Calculations on Pt3Pd3Cr2 (space group Fmmm) (FM spin arrangement) with HSE06 yield a mean density of states in a window of roughly ±0.4 eV centred on E_F of 0.658 states/eV per atom, a spin polarization P close to the Fermi level of 34.37 % and a highest spin moment of any atom of 3.480 μB. With r2SCAN, we obtain for Ni2Pt7 (space group P-31m) (non-spin-polarized) a mean density of states in a window of roughly ±0.4 eV centred on E_F of 1.655 states/eV per atom. Calculations on Ga2CuIr2FeTi2 (space group P-4m2) (P-4m2 ordering, 100% unlike pairs) with optPBE-vdW yield a mean density of states in a window of roughly ±0.4 eV centred on E_F of 0.583 states/eV per atom. With PBEsol, we obtain for Pd9V7 (space group I4/mmm) a mean density of states in a window of roughly ±0.4 eV centred on E_F of 1.045 states/eV per atom. With r2SCAN, we obtain for ZnCu2Mn (space group P4/mmm) ((001) in-plane biaxial strain of -1%) a mean density of states in a window of roughly ±0.4 eV centred on E_F of 0.459 states/eV per atom and a highest spin moment of any atom of 3.708 μB. With PBEsol, we obtain for Ta2FeBa3O9 (space group P-3m1) ((0001) in-plane biaxial strain of -1.5%) a mean density of states in a window of roughly ±0.4 eV centred on E_F of 0.190 states/eV per atom, a spin polarization P close to the Fermi level of -99.94 %, a highest spin moment of any atom of 3.545 μB, a total energy per atom referenced to zero strain of 5.906 meV per atom and an average in-plane stress (tensile positive) of -4.822 GPa. With r2SCAN, we obtain for Pt2NiCu9 (space group Cmmm) a mean density of states in a window of roughly ±0.4 eV centred on E_F of 0.541 states/eV per atom. Calculations on Cu6Ca2P5 (space group I4/mmm) with LDA yield a mean density of states in a window of roughly ±0.4 eV centred on E_F of 0.210 states/eV per atom. With rev-vdW-DF2, we obtain for ZrMoSe2Te2 (space group P-3m1) (on the lattice of HfZrSe2Te2) a mean density of states in a window of roughly ±0.4 eV centred on E_F of 0.676 states/eV per atom. With OFR2, we obtain for CdMg2Li9O3 (space group P-3m1) a mean density of states in a window of roughly ±0.4 eV centred on E_F of 0.394 states/eV per atom. Calculations on Ta4Rh4As3P (space group Pm) with r2SCAN+rVV10 yield a mean density of states in a window of roughly ±0.4 eV centred on E_F of 0.523 states/eV per atom. Calculations on ZrSeTe (space group P2_1/m) with r2SCAN+D3(BJ) yield a mean density of states in a window of roughly ±0.4 eV centred on E_F of 0.150 states/eV per atom and an energy relative to the C2/m ordering of 5.982 meV per atom. With N12, we obtain for BaSrAu2Sn (space group Imm2) (Imm2 order with 47% unlike pairs) a mean density of states in a window of roughly ±0.4 eV centred on E_F of 0.399 states/eV per atom. Calculations on NiPdScCd (space group P4_2/mmc) with PBEsol yield a mean density of states in a window of roughly ±0.4 eV centred on E_F of 0.614 states/eV per atom and an energy relative to the F-43m ordering of 59.66 meV per atom. With PBEsol, we obtain for CrAgF5 (space group Immm) (FM spin arrangement) (remark: doubtful: the average over energy may be far from the value at the Fermi level itself, and can even change the other way) a mean density of states in a window of roughly ±0.4 eV centred on E_F of 0.604 states/eV per atom. Calculations on Co3Pu (space group R-3m) with N12 yield a mean density of states in a window of roughly ±0.4 eV centred on E_F of 3.037 states/eV per atom, a spin polarization P close to the Fermi level of 0.75 % and a highest spin moment of any atom of 0.907 μB.